Computed values

compound, case, theory, remark, energy of the transition state with respect to the separated reactants [eV]
clean (0001) surface of ruthenium, "reaction [C6H15O3Si]* + MoO2Cl2 → Cl* + [C6H15O3Si]MoO2Cl* at a full inhibitor layer of trimethoxy(propyl)silane (bound by Si(nPr)(OMe)3 → SiC6H15O3* + ½ H2; 1.9 per nm²), lateral cell area: 1.57 nm²", r2SCAN+rVV10, not checked against measurements; the top may be a constrained point on the way into the layer, -0.48